At the optPBE-vdW level, monoclinic Zr₇TaC₄N₄ (Pm, #6) shows an average DOS within approximately ±0.4 eV of the Fermi level of 0.318 states/eV per atom. At the PBEsol+SOC level, Nb2CoAl3 (P63/mmc) shows an average DOS within approximately ±0.4 eV of the Fermi level of 0.695 states/eV per atom. At the DFT (PBEsol) level, Y substituting for Ta in AlB2-type TaB2 (P6/mmm) (4.17% Y) (remark: doubtful: the k-mesh, or the interpolation on it, may be too coarse) shows an average DOS within approximately ±0.4 eV of the Fermi level of 0.297 states/eV per atom. According to hybrid DFT (HSE06), the Ta_{Co}× defect in hexagonal TaCo (P6₃/mmc, #194) (36-atom cell) has an average DOS within approximately ±0.4 eV of the Fermi level of 0.731 states/eV per atom. At the HISS level, rhombohedral ordered Ta₀.₂Nb₀.₈C (R3̄m, #166) shows an average DOS within approximately ±0.4 eV of the Fermi level of 0.280 states/eV per atom. According to hybrid DFT (HSE06), a neutral Cu vacancy in CuInSn (R-3m) (24-atom cell) has an average DOS within approximately ±0.4 eV of the Fermi level of 0.348 states/eV per atom. At the DFT (LDA) level, the Si_{Sn} defect in tetragonal ordered Sn₀.₁Ge₀.₉ (I4̄m2, #119) (1 in 5) shows an average DOS within approximately ±0.4 eV of the Fermi level of 0.034 states/eV per atom. At the DFT (PBEsol) level, hexagonal MgY₂N (P6₃/mmc, #194) shows an average DOS within approximately ±0.4 eV of the Fermi level of 0.850 states/eV per atom. At the DFT (PBEsol) level, Mn substituting for In (site 1 of 2) in InSb (Cmcm) (8.33% Mn) shows an average DOS within approximately ±0.4 eV of the Fermi level of 0.395 states/eV per atom, a spin polarisation of the electronic states near the Fermi level of -2.62 %, a M_tot per cell of 4.122 μB and a highest spin moment of any atom of 4.119 μB. At the BEEF-vdW level, the Hg_{In} defect in orthorhombic La₂InBi₅ (Cmmm, #65) (1 in 4) shows an average DOS within approximately ±0.4 eV of the Fermi level of 0.639 states/eV per atom. According to hybrid DFT (HSE06), the Zr_{Ta} defect (site 3 of 4) in trigonal Ta₂WAlC₂ (P3m1, #156) (1 in 16) (remark: doubtful: the cells may differ in a second way, such as a distortion that only some of them made, so their differences needn't come from the stated change) has an average DOS within approximately ±0.4 eV of the Fermi level of 0.251 states/eV per atom. At the AM05 level, rhombohedral Ba₆PdN (R3̄, #148) shows an average DOS within approximately ±0.4 eV of the Fermi level of 0.862 states/eV per atom. According to vdW-DF3-opt1, the Y_{Pd} defect (site 2 of 2) in D022 TaPd₃ (I4/mmm, #139) (1 in 27) has an average DOS within approximately ±0.4 eV of the Fermi level of 0.536 states/eV per atom. According to mBEEF, orthorhombic Cr₃Fe₂Al₆ (Immm, #71) has an average DOS within approximately ±0.4 eV of the Fermi level of 0.376 states/eV per atom, a spin polarisation of the electronic states near the Fermi level of -9.95 % and a highest spin moment of any atom of 3.498 μB. At the r2SCAN-L level, the Au_{Ru} defect (next to 3 Ir and 9 Ru) in hexagonal Ru₃Ir (P6̄m2, #187) (1 in 27) shows an average DOS within approximately ±0.4 eV of the Fermi level of 0.898 states/eV per atom. According to hybrid DFT (HSE06), the V_{Hf}× defect (site 2 of 3) in orthorhombic Hf₃NbCN₂ (Imm2, #44) (35-atom cell) has an average DOS within approximately ±0.4 eV of the Fermi level of 0.340 states/eV per atom.